1. tetragonal Cs₂K₃AgO₂Te [P-4m2]: r2SCAN meta-GGA density 3.505 g/cm³, mean distance to the nearest neighbour 2.659 Å, lattice constant a 5.756 Å, lattice constant c 9.302 Å, mean distance from the Ag site to its 2 nearest neighbours 2.017 Å
2. B2 BePd: GGA-PBE density 8.455 g/cm³, mean distance to the nearest neighbour 2.451 Å, lattice constant a 2.830 Å, mean distance from the Be site to its 8 nearest neighbours 2.451 Å [experiment: density 8.54 g/cm³ (X-ray density), a = 2.82 Å (CsCl type, 298 K)]
3. tetragonal Sn₂TaNb₃Ge₄Sb₂ [I4mm]: GGA-PBEsol density 9.119 g/cm³, mean distance to the nearest neighbour 2.734 Å, lattice constant a 5.208 Å, lattice constant c 16.53 Å, mean distance from the Sn site to its 17 nearest neighbours 3.335 Å
4. monoclinic SnHgZnTe₃ [Cm]: r2SCAN meta-GGA density 6.091 g/cm³, mean distance to the nearest neighbour 2.738 Å, lattice constant a 14.08 Å, lattice constant b 4.446 Å, lattice constant c 7.065 Å, β of the conventional cell 108.9 °
5. CuPt-ordered Ga₂PAs [R3m]: GGA-PBEsol density 4.777 g/cm³, mean distance to the nearest neighbour 2.378 Å
6. Si3Ge3N8 [P-6]: r2SCAN meta-GGA density 4.338 g/cm³, mean distance to the nearest neighbour 1.761 Å, lattice constant a 7.824 Å, lattice constant c 2.991 Å, mean distance from the Si site to its 4 nearest neighbours 1.742 Å
7. trigonal TiMoN₂ [P3m1]: GGA-PBE density 7.168 g/cm³, mean distance to the nearest neighbour 2.146 Å, lattice constant a 2.875 Å, lattice constant c 11.12 Å, mean distance from the Ti site to its 6 nearest neighbours 2.154 Å
8. monoclinic Ge₄C [C2/m]: GGA-PBE density 5.360 g/cm³, mean distance to the nearest neighbour 2.134 Å, lattice constant a 19.46 Å, lattice constant b 3.729 Å, lattice constant c 5.362 Å, β of the conventional cell 105.5 °
9. monoclinic BaCO₃ [C2/m]: GGA-PBEsol density 4.205 g/cm³, mean distance to the nearest neighbour 1.572 Å, lattice constant a 7.369 Å, lattice constant b 5.275 Å, lattice constant c 8.754 Å, β of the conventional cell 113.7 ° [experiment: BaCO3 (Pnma): density 4.29 g/cm³ (293 K)]
10. NiAs-type TiS: GGA-PBEsol density 4.642 g/cm³, mean distance to the nearest neighbour 2.450 Å, lattice constant a 3.208 Å, lattice constant c 6.416 Å, mean distance from the S site to its 6 nearest neighbours 2.450 Å [experiment: density 4.46 g/cm³, a = 3.299, c = 6.38 Å (NiAs type, 298 K)]
11. tetragonal SnCdSe₂ [P4/mmm]: GGA-PBEsol density 6.673 g/cm³, mean distance to the nearest neighbour 2.893 Å, lattice constant a 4.091 Å, lattice constant c 5.786 Å, mean distance from the Se site to its 6 nearest neighbours 2.893 Å
12. cubic CdCl₂ [Fm-3m]: PBE+D3(BJ) density 4.409 g/cm³, mean distance to the nearest neighbour 2.820 Å, lattice constant a 6.512 Å, shortest distance from Cd to another atom 2.820 Å [experiment: CdCl2 (C19, R-3m): density 4.047 g/cm³]
13. orthorhombic TaW₂ReS₈ [Pmm2]: PBE+D3(BJ) density 7.915 g/cm³, mean distance to the nearest neighbour 2.406 Å, lattice constant a 3.203 Å, lattice constant b 11.77 Å, lattice constant c 5.515 Å, mean distance from the Re site to its 6 nearest neighbours 2.396 Å
14. trigonal In₂AlSb₂As [P3m1]: GGA-PBEsol density 5.198 g/cm³, mean distance to the nearest neighbour 2.639 Å, lattice constant a 4.430 Å, lattice constant c 10.81 Å, mean distance from the Sb site to its 4 nearest neighbours 2.753 Å
15. LaGa2 [P6/mmm]: GGA-PBEsol density 6.619 g/cm³, mean distance to the nearest neighbour 2.755 Å, lattice constant a 4.296 Å, lattice constant c 4.369 Å, mean distance from the Ga site to its 3 nearest neighbours 2.480 Å [experiment: a = 4.329 Å (hexagonal)]
16. rhombohedral Au₅Bi [R32]: GGA-PBE density 16.50 g/cm³, lattice constant a 5.459 Å, mean distance from the Bi site to its 12 nearest neighbours 3.080 Å
17. monoclinic TiMoRu₃Co₃ [Pm]: GGA-PBE density 10.01 g/cm³, mean distance to the nearest neighbour 2.577 Å, lattice constant a 5.285 Å, lattice constant b 4.238 Å, lattice constant c 5.303 Å, β of the conventional cell 119.4 °
18. rhombohedral In₂ZnO₄ [R3m]: GGA-PBE density 6.250 g/cm³, mean distance to the nearest neighbour 2.086 Å, lattice constant a 3.520 Å, lattice constant c 26.66 Å, mean distance from the In site to its first shell of neighbours 2.194 Å
19. beta-Co: GGA-PBEsol density 9.322 g/cm³, mean distance to the nearest neighbour 2.458 Å, lattice constant a 3.476 Å, mean distance from the Co site to its 12 nearest neighbours 2.458 Å [experiment: density 8.8 g/cm³ (fcc, 298 K), a = 3.548 Å (β (fcc), 298 K)]
20. monoclinic Ga₂TeSe [Cm]: PBE+D3(BJ) density 5.267 g/cm³, mean distance to the nearest neighbour 2.506 Å, lattice constant a 20.37 Å, lattice constant b 3.936 Å, lattice constant c 8.444 Å, β of the conventional cell 104.8 °
21. orthorhombic AlBNAs [Pmm2]: GGA-PBEsol density 4.337 g/cm³, mean distance to the nearest neighbour 1.816 Å, lattice constant a 2.715 Å, lattice constant b 3.571 Å, lattice constant c 5.003 Å, mean distance from the Al site to its 2 nearest neighbours 1.954 Å
22. SiGeO2S2 [Cmmm]: GGA-PBE density 4.030 g/cm³, mean distance to the nearest neighbour 2.057 Å, lattice constant a 6.622 Å, lattice constant b 8.057 Å, lattice constant c 3.040 Å, mean distance from the Si site to its 4 nearest neighbours 1.897 Å
23. hexagonal NaCl [P6₃/mmc]: GGA-PBE density 2.064 g/cm³, mean distance to the nearest neighbour 2.871 Å, lattice constant a 3.918 Å, lattice constant c 7.075 Å, shortest distance from Na to another atom 2.871 Å [experiment: NaCl (face-centred cubic, Fm-3m): density 2.16 g/cm³]
24. rhombohedral AgInSe₂ [R3m]: GGA-PBEsol density 5.750 g/cm³, mean distance to the nearest neighbour 2.576 Å, lattice constant a 4.302 Å, lattice constant c 20.57 Å, shortest distance from Ag to another atom 2.538 Å [experiment: AgInSe2 (chalcopyrite, I-42d): density 5.8 g/cm³]